Simulation summary

## MgZnSn₂O₆ (R3)
r2SCANh results
remark: doubtful: it includes the strain energy of another functional's geometry
energy of mixing from ZnSnO3 and MgSnO3 in the R32 structure: -3.707 meV/atom